Computed values

GGA-PBE gives substitutional Pb (Pb(In)) in bcc In (1 in 32) a unit-cell parameter a of 3.827 Å, a ⟨d⟩ from the doped site to its 8 NNs of 3.366 Å and a ΔV_atom/V_atom of 0.734 %.

GGA-PBEsol predicts that Al4AsSb3 (Cm) has a unit-cell parameter a of 14.17 Å, a unit cell dimension b of 4.280 Å and a unit-cell parameter c of 7.402 Å.